TaSi₂/Si(110) stack, with Er segregated at the interface / r2SCAN with HSE06 band edges (remark: this method failed its lab check; 4f levels left out) / φ_Bn 0.28 eV / φ_Bp 0.84 eV
a-Ga₀.₆Y₀.₄O₁.₅ on a GaN substrate / r2SCAN meta-GGA (remark: a learned potential made the glass) / density ρ of the insulating film 4.951 g cm⁻³ / optical dielectric constant of the insulator 3.507
Pm3̄m ScAl₃(110)/F4̄3m ZnSe(110) / r2SCAN+rVV10 / shortest nearest-neighbour distance across the interface 2.49 Å / interface dipole (ID) -1.20 eV
crystalline Ta₃ZrN₄/a-HfO₂, with 2 interfacial O atoms per nm² / r2SCAN with HSE06 band edges (remark: a learned potential made the glass; doubtful) / φ_Bp 2.918 eV
P42/n Nb3Si(100) on Pbcm TlF(100) / r2SCAN+rVV10 / shortest nearest-neighbour distance across the interface 2.14 Å / interface dipole (ID) 0.31 eV
In2Se3-oct/SbI₃ bilayer / r2SCAN+rVV10 with HSE06 band edges / CBO (In₂Se₃-oct − SbI₃) -1.302 eV
MoTeSe on Mo0.25W0.75S2 / r2SCAN+rVV10 with HSE06 band edges / CBO (MoTeSe − Mo₀.₂₅W₀.₇₅S₂) -0.249 eV
Fm3̄m Pt(111)/P3̄m1 SrMg₂As₂(0001) / r2SCAN+rVV10 / shortest nearest-neighbour distance across the interface 2.51 Å / interface dipole (ID) 2.46 eV
ScPd on Ge(001) / r2SCAN meta-GGA / γ_int 0.21 J/m²
largely disordered Hf3Cu on amorphous HfO2 / r2SCAN meta-GGA (remark: a learned potential made the glass) / vacuum WF of the gate electrode with the dielectric removed 3.658 eV / work per unit area to separate the interface without relaxation 3.806 J/m²
W₃Nb/a-SiO₂ / r2SCAN meta-GGA (remark: a learned potential made the glass) / eWF 4.180 eV / vacuum WF of the gate electrode with the dielectric removed 3.885 eV
MoIr/GaAs(110) stack / r2SCAN meta-GGA / γ_int 1.24 J/m²